Pt2 Si3 in P63/mmc, no. 194, (0001) slab, thickness t = 12.1 Å
functional: DFT (PBE)
vacuum work function: 4.3 eV